DFT results

bare Ru(0001) vs. hydroxylated m-ZrO₂(-111), σ(μ-OH) = 4.5 nm⁻², initial uptake of bis(ethylcyclopentadienyl)ruthenium after the inhibitor bis(dimethylamino)dimethylsilane (100 Pa; a layer with a one-molecule gap in each cell wherever it stays), precursor pressure of 10 Pa | transition-state theory on optB88-vdW//r2SCAN+rVV10 (no better than guessing on published processes) (remark: r2SCAN+rVV10 missed its lab check on sticking probabilities; first steps on ideal surfaces, not a film's selectivity; the limits are for a further step that takes 1 s or no time; this approach missed its lab check on selectivity; uptake on Ru(0001) may be too high; uptake on ZrO2 may be too low) | lower limit of log10 of the uptake rate on Ru(0001) over that on ZrO2 (150 °C) 0.0 | upper limit of log10 of the uptake rate on Ru(0001) over that on ZrO2 (150 °C) 20.6